Within r²SCAN+rVV10, Ba5ScS6 in C2/m is found to have a states at the Fermi level per eV per atom of its element (Ba 5d) of 0.36, a states at the Fermi level per eV per atom of its element (Sc 3d) of 0.71 and a states at the Fermi level per eV per atom of its element (S 3p) of 0.025. Within DFT-r2SCAN, Mg2Pd9Zn in No. 123 is found to have a states at the Fermi level per eV per atom of its element (Pd 4d) of 1.05 and a states at the Fermi level per eV per atom of its element (Zn 3d) of 0.012. Within DFT-r2SCAN, GdCoOsSi2 in No. 119 is found to have a states at the Fermi level per eV per atom of its element (Gd 5d) of 0.47, a states at the Fermi level per eV per atom of its element (Gd 4f) of 0.036, a states at the Fermi level per eV per atom of its element (Co 3d) of 0.47, a states at the Fermi level per eV per atom of its element (Os 5d) of 0.37 and a states at the Fermi level per eV per atom of its element (Si 3p) of 0.13. LaPd7Cu5 in Imm2 was studied in DFT-r2SCAN, where its states at the Fermi level per eV per atom of its element (La 5d) equals 0.30, its states at the Fermi level per eV per atom of its element (La 4f) equals 0.023, its states at the Fermi level per eV per atom of its element (Pd 4d) equals 0.21 and its states at the Fermi level per eV per atom of its element (Cu 3d) equals 0.087. Li2PdAuCd4 in P4/mmm was studied in DFT-r2SCAN, where its states at the Fermi level per eV per atom of its element (Pd 4d) equals 0.15, its states at the Fermi level per eV per atom of its element (Au 5d) equals 0.049 and its states at the Fermi level per eV per atom of its element (Cd 4d) equals 0.005. V3PdAg in I4mm was studied in DFT-r2SCAN, where its states at the Fermi level per eV per atom of its element (V 3d) equals 0.93, its states at the Fermi level per eV per atom of its element (Pd 4d) equals 0.29 and its states at the Fermi level per eV per atom of its element (Ag 4d) equals 0.071. Ta2Te3S in No. 2 was studied in r²SCAN+rVV10, where its states at the Fermi level per eV per atom of its element (Ta 5d) equals 0.64, its states at the Fermi level per eV per atom of its element (Te 5s) equals 0.011, its states at the Fermi level per eV per atom of its element (Te 5p) equals 0.22 and its states at the Fermi level per eV per atom of its element (S 3p) equals 0.13. Sr3Fe2NbO9 in P-3m1 was studied in r²SCAN+U, where its states at the Fermi level per eV per atom of its element (Sr 4d) equals 0.001, its states at the Fermi level per eV per atom of its element (Fe 3d) equals 0.14, its states at the Fermi level per eV per atom of its element (Nb 4d) equals 0.024 and its states at the Fermi level per eV per atom of its element (O 2p) equals 0.10. Within DFT-r2SCAN, YScRhCu in No. 216 is found to have a states at the Fermi level per eV per atom of its element (Y 4d) of 0.69, a states at the Fermi level per eV per atom of its element (Sc 3d) of 0.67, a states at the Fermi level per eV per atom of its element (Rh 4d) of 0.33 and a states at the Fermi level per eV per atom of its element (Cu 3d) of 0.12. Within DFT-r2SCAN, Th2Hg3Sn3 in Pmmm is found to have a states at the Fermi level per eV per atom of its element (Th 6d) of 0.68, a states at the Fermi level per eV per atom of its element (Th 5f) of 0.45, a states at the Fermi level per eV per atom of its element (Hg 5d) of 0.022, a states at the Fermi level per eV per atom of its element (Sn 5s) of 0.041 and a states at the Fermi level per eV per atom of its element (Sn 5p) of 0.39. Within DFT-r2SCAN, SrRhIr in No. 74 is found to have a states at the Fermi level per eV per atom of its element (Sr 4d) of 0.12, a states at the Fermi level per eV per atom of its element (Rh 4d) of 1.25 and a states at the Fermi level per eV per atom of its element (Ir 5d) of 1.26. Within DFT-r2SCAN, La12YAl3 in No. 123 is found to have a states at the Fermi level per eV per atom of its element (La 5d) of 1.15, a states at the Fermi level per eV per atom of its element (La 4f) of 0.12, a states at the Fermi level per eV per atom of its element (Y 4d) of 1.16 and a states at the Fermi level per eV per atom of its element (Al 3p) of 0.61. Sr2Sn2Bi in Cmmm was studied in r²SCAN+rVV10, where its states at the Fermi level per eV per atom of its element (Sr 4d) equals 0.24, its states at the Fermi level per eV per atom of its element (Sn 5s) equals 0.040, its states at the Fermi level per eV per atom of its element (Sn 5p) equals 0.28, its states at the Fermi level per eV per atom of its element (Bi 6s) equals 0.025 and its states at the Fermi level per eV per atom of its element (Bi 6p) equals 0.26. SrRh2Sn in No. 194 was studied in DFT-r2SCAN, where its states at the Fermi level per eV per atom of its element (Sr 4d) equals 0.12, its states at the Fermi level per eV per atom of its element (Rh 4d) equals 0.36, its states at the Fermi level per eV per atom of its element (Sn 5s) equals 0.033 and its states at the Fermi level per eV per atom of its element (Sn 5p) equals 0.37. Zr5TiCo6 in C2/m was studied in DFT-r2SCAN, where its states at the Fermi level per eV per atom of its element (Zr 4d) equals 0.45, its states at the Fermi level per eV per atom of its element (Ti 3d) equals 0.40 and its states at the Fermi level per eV per atom of its element (Co 3d) equals 0.31. Fe5Al3 in No. 65 was studied in DFT-r2SCAN, where its states at the Fermi level per eV per atom of its element (Fe 3d) equals 0.81 and its states at the Fermi level per eV per atom of its element (Al 3p) equals 0.24. Within r²SCAN+rVV10, TiTeSe in No. 156 is found to have a states at the Fermi level per eV per atom of its element (Ti 3d) of 0.77, a states at the Fermi level per eV per atom of its element (Te 5s) of 0.005, a states at the Fermi level per eV per atom of its element (Te 5p) of 0.082 and a states at the Fermi level per eV per atom of its element (Se 4p) of 0.11. Within r²SCAN+rVV10, NaAu2Sb2 in C2/m is found to have a states at the Fermi level per eV per atom of its element (Au 5d) of 0.085, a states at the Fermi level per eV per atom of its element (Sb 5s) of 0.017 and a states at the Fermi level per eV per atom of its element (Sb 5p) of 0.36. Within DFT-r2SCAN, Nb2CAs MAX phase is found to have a states at the Fermi level per eV per atom of its element (Nb 4d) of 0.53, a states at the Fermi level per eV per atom of its element (C 2p) of 0.078, a states at the Fermi level per eV per atom of its element (As 4s) of 0.016 and a states at the Fermi level per eV per atom of its element (As 4p) of 0.15. Ca8MgAu2 in No. 12 was studied in DFT-r2SCAN, where its states at the Fermi level per eV per atom of its element (Ca 3d) equals 0.57 and its states at the Fermi level per eV per atom of its element (Au 5d) equals 0.032. Sc6Pd5In in No. 71 was studied in DFT-r2SCAN, where its states at the Fermi level per eV per atom of its element (Sc 3d) equals 0.71, its states at the Fermi level per eV per atom of its element (Pd 4d) equals 0.20, its states at the Fermi level per eV per atom of its element (In 5s) equals 0.047 and its states at the Fermi level per eV per atom of its element (In 5p) equals 0.47. Within DFT-r2SCAN, La2Ru3PtGe4 in No. 115 is found to have a states at the Fermi level per eV per atom of its element (La 5d) of 0.67, a states at the Fermi level per eV per atom of its element (La 4f) of 0.087, a states at the Fermi level per eV per atom of its element (Ru 4d) of 0.54, a states at the Fermi level per eV per atom of its element (Pt 5d) of 0.17, a states at the Fermi level per eV per atom of its element (Ge 4s) of 0.030 and a states at the Fermi level per eV per atom of its element (Ge 4p) of 0.20. Y2IrPt3Ga4 in No. 115 was studied in DFT-r2SCAN, where its states at the Fermi level per eV per atom of its element (Y 4d) equals 0.85, its states at the Fermi level per eV per atom of its element (Ir 5d) equals 0.37, its states at the Fermi level per eV per atom of its element (Pt 5d) equals 0.28, its states at the Fermi level per eV per atom of its element (Ga 4s) equals 0.055 and its states at the Fermi level per eV per atom of its element (Ga 4p) equals 0.52. Within DFT-r2SCAN, FeCu3 in No. 166 is found to have a states at the Fermi level per eV per atom of its element (Fe 3d) of 0.80 and a states at the Fermi level per eV per atom of its element (Cu 3d) of 0.11.